{"formula": "In9Sc2Ca", "sg": "P4/mmm, #123", "case": "neutral H interstitial defect (H_i), pure-element reservoirs, 24-atom supercell", "xc": "DFT-PBEsol", "formation energy [eV]": 0.4}
{"formula": "SnTi3O8", "sg": "P2, #3", "case": "Cl substituting for O (Cl_O) (site 2 of 4), 1 out of 32", "xc": "vdW-DF2", "remark": "doubtful: it includes the strain energy of another functional's geometry", "substitution energy [eV]": 3.4}
{"formula": "PtRhScY", "sg": "P4mm, #99", "xc": "DFT-HSE06", "calculated energy gap [eV]": 0.0}
{"formula": "In4Ag2Au3 (11-20)", "sg": "P3m1, #156", "case": "d_slab = 6.7 Å", "xc": "DFT-HSE06", "vacuum work function [eV]": 4.2}
{"formula": "SnCu2S2Se (110)", "sg": "Cmc21, #36", "case": "d_slab = 11.6 Å", "xc": "r2SCAN+SOC", "CBM depth below vacuum [eV]": 4.9}
{"formula": "SnAuSb (001)", "sg": "P213, #198", "case": "d_slab = 13.3 Å", "xc": "DFT-HSE06", "calculated energy gap [eV]": 0.0}
{"formula": "Ni8ScP2", "sg": "C2/m, #12", "xc": "DFT-HSE06", "remark": "doubtful: it includes the strain energy of another functional's geometry", "E_form [eV per atom]": -0.5}
{"formula": "In2AuPd8 (001)", "sg": "C2/m, #12", "case": "d_slab = 6.0 Å", "xc": "DFT-r2SCAN", "DOS within ~0.2 eV of EF [states/eV per atom]": 0.709}
{"formula": "Ga4YSr (100)", "sg": "I-4m2, #119", "case": "d_slab = 4.2 Å", "xc": "MACE-MPA-0 (machine-learned potential)", "γ_surf [J/m²]": 0.9}
{"formula": "CdPb2Te3 (001)", "sg": "Immm, #71", "case": "d_slab = 6.6 Å", "xc": "HISS", "calculated energy gap [eV]": 0.3}
{"formula": "SrIrNiSb2", "sg": "P4/nmm", "case": "(100) surface, 9.1 Å film", "xc": "DFT-PBEsol", "DOS within ~0.2 eV of EF [states/eV per atom]": 0.710}
{"formula": "Ga2Sc2GeO8", "sg": "C2/m, #12", "case": "neutral vacancy on the Sc sublattice (V_Sc), pure-element reservoirs, 26-atom supercell", "xc": "DFT-HSE06", "formation energy [eV]": 13.2}